First-principles data

Compound & Symmetry & Theory & net magnetic moment μ [μB/atom] \\
\hline
ZnNiF₆ & No. 148 & r²SCAN+U & 0.00 \\